Q: What does r2SCAN+U give for V2OF5 (No. 1)?
A: The hole effective mass at 15° from the b axis is 7.0 mₑ and the effective mass of holes at 15° to the bc-plane normal is 15 mₑ.

Q: What does r2SCAN+rVV10 give for NaTl2SbCl6 (No. 14)?
A: The average Na Bader charge is 0.88 e, the average Tl Bader charge is 0.77 e, the average Sb Bader charge is 1.71 e and the average Cl Bader charge is -0.69 e.

Q: What does DFT (r2SCAN) give for La7Co2Ga2 (No. 65)?
A: The Re(ε) at 633 nm is -1.9 and the imaginary part of the dielectric constant at a wavelength of 633 nm is 23.

Task: estimate the DFT (r2SCAN) result for Sc2Au2Zn (P4/mbm).
Answer: Re(ε) at 633 nm -3.3 and imaginary part of the dielectric constant at a wavelength of 633 nm 15